Task: estimate the DFT (LDA) result for Hg4Cr2As3I3 (space group Pm) (spins ferromagnetic).
Answer: energy of formation -0.02 eV per atom

Task: estimate the DFT-PBE result for cubic Cu2PtTi (space group F-43m).
Answer: energy of formation -0.36 eV per atom

As measured, NZr (fcc metal lattice, Fm-3m) has a formation enthalpy of -365.3 kJ/mol (298 K).
Q: What does DFT-PBEsol give for hexagonal NZr (space group P63/mmc)?
A: The energy of formation is -2.13 eV per atom.

Task: estimate the DFT-PBE result for W3S8 (space group Cmmm).
Answer: energy of formation -0.14 eV per atom

Q: What does optB88-vdW give for hexagonal GaInSeTe (space group P-6m2)?
A: The energy of formation is -0.40 eV per atom.

Task: estimate the DFT (LDA) result for monoclinic PtSe4Ti (space group C2/m).
Answer: energy of formation -0.70 eV per atom

Q: What does WC give for W3MoSe12 (space group P4mm) (remark: doubtful: it includes the strain energy of another functional's geometry)?
A: The energy of formation is 0.21 eV per atom.

Q: What does MACE-MPA-0 (machine-learned potential) give for PtTe (space group P42/mmc)?
A: The energy of formation is -0.31 eV per atom.

Q: What does DFT-PBEsol give for tetragonal GeMo2Si7Ta2 (space group P4mm) (remark: doubtful: it includes the strain energy of another functional's geometry)?
A: The energy of formation is -0.51 eV per atom.

Q: What does MACE-MPA-0 (machine-learned potential) give for trigonal CoCuPd (space group P-3m1)?
A: The energy of formation is 0.11 eV per atom.

Task: estimate the DFT-PBE result for orthorhombic DyFe10V2 (space group Immm).
Answer: energy of formation -0.07 eV per atom

Q: What does DFT-r2SCAN give for TiPt3Si4 (space group Pm)?
A: The energy of formation is -0.63 eV per atom.

Q: What does PET-MAD-S 1.6 (machine-learned potential) give for monoclinic AlN6Sc5 (space group C2/m)?
A: The energy of formation is -2.05 eV per atom.

Task: estimate the r²SCAN+rVV10 result for HgCdTe2 (space group F-43m) (remark: doubtful: it includes the strain energy of another functional's geometry).
Answer: energy of formation -0.32 eV per atom

Q: What does PET-OMAD-S (machine-learned potential) give for CuPt-ordered In0.5Ga0.5P?
A: The energy of formation is -0.27 eV per atom.

Q: What does AM05 give for rhombohedral Ca2O2SSe (space group R3m)?
A: The energy of formation is -1.72 eV per atom.